Computed values

tetragonal In₃Te₂S (I4/mmm, No. 139) by MACE-MPA-0 (machine-learned potential) -> Voigt–Reuss–Hill shear modulus 14.43 GPa, Hill Young's modulus E_H 38.24 GPa, elastic stiffness coefficient c11 56.79 GPa, elastic stiffness coefficient c12 33.92 GPa, elastic stiffness coefficient c13 22.11 GPa, elastic stiffness coefficient c33 58.48 GPa
tetragonal La₂YAl₃O₉ (P4/mmm, No. 123) by DFT-PBE -> Voigt–Reuss–Hill shear modulus 129.5 GPa, Hill Young's modulus E_H 317.8 GPa, elastic stiffness coefficient c11 335.1 GPa, elastic stiffness coefficient c12 127.2 GPa, elastic stiffness coefficient c13 121.8 GPa